Calculated properties

splitting of surface-bound Si2H6 into adsorbed SiH3SiH2 and one hydrogen adatom on the silicon-terminated (112) face of tetragonal MoSi2 precovered with 12.1 oxygen atoms per square nanometer, simulation cell of 1.24 nm² in the surface plane / optB88-vdW//rev-vdW-DF2 (remark: the same calculation in rev-vdW-DF2 missed its lab check on clean surfaces' barriers; the layer has a lower arrangement that the search missed; the surface itself rearranges; may include a further rebuilding of the surface) / TS energy vs. gas-phase reactant: 0.52 eV
the reaction N2H4* → NH2NH* + H* on Ru(0001) precovered with 1.9 (EtCp) per nm², 1.59 nm² cell / r2SCAN+rVV10//rev-vdW-DF2 (remark: the same calculation in rev-vdW-DF2 missed its lab check on clean surfaces' barriers; any barrier to entering the layer is left out) / TS energy vs. gas-phase reactant: -0.43 eV